Q: What does LDA give for neutral vanadium on the aluminum site in AlCoV2 [I4/mmm, no. 139] (32-atom simulation cell) (remark: doubtful)?
A: The total spin magnetic moment of the cell is 0.158 μ_B.

Q: What does PBEsol give for a neutral oxygen-site vacancy (site 3 of 3) in MnLi2TeO6 [C2, no. 5] (30-atom simulation cell)?
A: The total spin magnetic moment of the cell is 9 μ_B and the highest spin moment of any atom is 2.466 μ_B.

Q: What does r2SCAN give for aluminum-site lead (site 2 of 4) in ordered In0.125Ga0.375Al0.5P [R3m, no. 160] (on 1 of 12 sublattice sites) (remark: doubtful)?
A: The total spin magnetic moment of the cell is 0.125 μ_B and the highest spin moment of any atom is 0.017 μ_B.

Task: estimate the r2SCAN+D3(BJ) result for a neutral barium-site vacancy in BaO8Cl2 [Fddd, no. 70] (44-atom simulation cell).
Answer: total spin magnetic moment of the cell 2 μ_B and highest spin moment of any atom 0.118 μ_B

Task: estimate the r2SCAN+rVV10 result for calcium-site sodium in MgCaAsO4F [C2/c, no. 15] (on 1 of 4 sublattice sites).
Answer: total spin magnetic moment of the cell 1 μ_B and highest spin moment of any atom 0.408 μ_B

Task: estimate the r2SCAN+rVV10 result for bromine-site tellurium (6-fold site) in bromide of Millon's base (Hg2NBr) (on 1 of 8 sublattice sites).
Answer: total spin magnetic moment of the cell 1 μ_B and highest spin moment of any atom 0.586 μ_B

Task: estimate the mBEEF result for a neutral bromine-site vacancy (site 2 of 2) in ordered Cs0.5Na0.5PbBr3 [R3, no. 146] (30-atom simulation cell).
Answer: total spin magnetic moment of the cell 1 μ_B and highest spin moment of any atom 0.288 μ_B

Task: estimate the r2SCAN result for indium-site iron in h-yttrium indium oxide (on 1 of 6 sublattice sites).
Answer: total spin magnetic moment of the cell 5 μ_B and highest spin moment of any atom 3.975 μ_B

Q: What does PBEsol give for gallium-site mercury (site 1 of 2) in Ga4SrO7 [C2/c, no. 15] (on 1 of 8 sublattice sites)?
A: The total spin magnetic moment of the cell is 1 μ_B and the highest spin moment of any atom is 0.189 μ_B.

Q: What does HSE06 give for a neutral O interstitial in ZnMnAsO [P4/nmm] (32-atom cell) (remark: doubtful)?
A: The total spin magnetic moment of the cell is 1.334 μ_B.

Q: What does LDA give for neutral tantalum on the aluminum site in AlFe2Ta [P4/mmm, no. 123] (32-atom simulation cell) (remark: doubtful)?
A: The total spin magnetic moment of the cell is 0.008 μ_B.

Q: What does PBEsol give for nickel-site copper in nickel(II) oxalate [P2_1/c, no. 14] (on 1 of 4 sublattice sites) (remark: not the ground state; doubtful: two programs disagree under PBEsol)?
A: The total spin magnetic moment of the cell is 5 μ_B.

Task: estimate the r2SCAN result for nickel-site palladium in ilmenite nickel(II) titanate (on 1 of 8 sublattice sites) (remark: not the ground state).
Answer: total spin magnetic moment of the cell 16 μ_B and highest spin moment of any atom 1.662 μ_B

Q: What does HSE06 give for a neutral phosphorus-site vacancy (next to 4 In) in ordered In0.75Ga0.25P0.75As0.25 [P3m1, no. 156] (32-atom simulation cell) (remark: doubtful)?
A: The total spin magnetic moment of the cell is 0.500 μ_B and the highest spin moment of any atom is 0.057 μ_B.

Task: estimate the LDA result for a neutral Zr vacancy in ZrFeZn4 [F-43m] (24-atom cell).
Answer: total spin magnetic moment of the cell 4 μ_B and highest spin moment of any atom 1.631 μ_B

Task: estimate the PBEsol+SOC result for silver-site ruthenium in stannite silver zinc tin sulfide (on 1 of 10 sublattice sites).
Answer: total spin magnetic moment of the cell 2.949 μ_B, highest spin moment of any atom 1.767 μ_B and largest absolute orbital contribution to an atom's magnetic moment 0.148 μ_B